Simulation summary

| formula | case | functional | remark | result |
|---|---|---|---|---|
| CH3CH(CH3)CH3* → CH3CH(CH2)CH3* + H* on the Al-terminated θ-CuAl2(001) surface | - | rev-vdW-DF2 | not checked against measurements | ΔE of reaction with adsorbates at infinite separation 0.33 eV |
| otherwise H-terminated GaN(0001) under +1.5% in-plane strain | reaction NH2* + H* → NH3(g) (recombinative desorption) at two neighbouring top atoms (Ga-NH2 and Ga-H), three out of four top-layer atoms carry H, 1.08 nm² simulation cell | rev-vdW-DF2//r2SCAN+rVV10 | not checked against measurements | E_rxn to fully separated products 2.34 eV; reaction energy with products still adsorbed 0.62 eV; ΔE_des of the gaseous product 1.71 eV |
| bare Pt(111) | reaction Cl* + SiMe3* → SiMe3Cl (ligand's removal by a reducing agent's fragment; following SiMe3Cl → SiMe3* + Cl*; the grafted Si is bonded to one Pt of the surface), 1.07 nm² cell | RPBE//r2SCAN+rVV10 | not checked against measurements; its electronic state is in doubt | E_rxn to fully separated products -0.49 eV; reaction energy with products still adsorbed -0.07 eV; ΔE_des of the gaseous product -0.42 eV |
| RhH(CO)3(a) → Rh(CO)3(a) + H(a) on the Rh(111) facet | - | r2SCAN+rVV10//rev-vdW-DF2 | this method puts whole depositions too far uphill; the slab's lower magnetic state isn't used | ΔE of reaction with adsorbates at infinite separation -0.46 eV |
| Al(CH3)Br2(a) → Al(CH3)Br(a) + Br(a) on the Mo(111) facet | - | r2SCAN+rVV10//rev-vdW-DF2 | this method puts whole depositions too far uphill | ΔE of reaction with adsorbates at infinite separation -0.38 eV |
| the reaction CCHCHCHC(C)O* → CCHCHCC(C)O* + H* on Ir(211) | - | r2SCAN+rVV10//rev-vdW-DF2 | not checked against measurements | ΔE of reaction with adsorbates at infinite separation -0.24 eV |
| pristine TiN(100) | reaction GaMe3 → GaMe2* + Me* (GaMe3 = trimethylgallium), simulation cell cross-section 1.16 nm² | RPBE//r2SCAN+rVV10 | not checked against measurements | reaction energy from the separated reactants to the adsorbed products 0.75 eV |
| decomposition of surface-bound cyclo[C(CH(CH3)2)CHCHC(CH3)(O)CHCH] to adsorbed cyclo[C(CH(CH3)2)CHCC(CH3)(O)CHCH] and adsorbed H over Ru(10-15) | - | RPBE//rev-vdW-DF2 | not checked against measurements | ΔE of reaction with adsorbates at infinite separation 0.27 eV |
| AlClI3* → AlClI2* + I* on Al/Ir-terminated IrAl(110) | - | rev-vdW-DF2 | this method puts whole depositions too far uphill; a bond is so stretched that an adsorbate may be little more than its pieces | ΔE of reaction with adsorbates at infinite separation -0.56 eV |
| reaction Ti(CH3CH(CH3)O)4* → Ti(CH3CH(CH3)O)3* + CH3CH(CH3)O* on Al-terminated γ-TiAl(110) | - | RPBE//rev-vdW-DF2 | this method puts whole depositions too far uphill | ΔE of reaction with adsorbates at infinite separation -0.41 eV |
| amorphous SiO2 with 4.1 OH per nm² | reaction O-H* + Ru(cymene)(chd) → O-Ru(chd)(cymene·H)* (Ru(cymene)(chd) = (1,3-cyclohexadiene)(p-cymene)ruthenium) at a full inhibitor layer of acetic acid (bound by AcOH + OH* → C2H3O2* + H2O; 3.4 per nm²), 1.45 nm² cell | r2SCAN+rVV10 | not checked against measurements; one patch of a glass that a learned potential made; the slab has a lower form | reaction energy from the separated reactants to the adsorbed products 1.11 eV |
| a-Al2O3 with an OH site density of 7.2 sites/nm² | reaction [C4H7O2]* + MoO2Cl2 → Cl* + [C4H7O2]MoO2Cl* at a full inhibitor layer of butanoic acid (bound by nPrCOOH + OH* → C4H7O2* + H2O; 4.5 per nm²), simulation cell cross-section 1.11 nm² | HSE06-D3(BJ)//r2SCAN+rVV10 | not checked against measurements; in the adsorbed product the ligand only bridges to the surface; one patch of a glass that a learned potential made; the slab has a lower form | reaction energy from the separated reactants to the adsorbed products 0.42 eV |